DFT results

DFT (r2SCAN) gives the (10-11) surface plane of KNbO3 [R-3] (9.1 Å slab) a calculated band gap Eg of 4.42 eV.
hybrid DFT (HSE06) gives the (010) surface of Nb2VSe4 [C2/m] (8.6 Å film) (remark: not the ground state) a calculated band gap Eg of 0.00 eV.
hybrid DFT (HSE06) predicts that the (100) surface of Mo3Al8 [C2/m] (9.0 Å film) has a calculated band gap Eg of 0.00 eV.
hybrid DFT (HSE06) gives the (10-10) surface of ZrV2 [P63/mmc] (13.4 Å film) a calculated band gap Eg of 0.00 eV. Measurements on bulk ZrV2 (Fd-3m) find a band gap of 0 eV (a metal, no gap).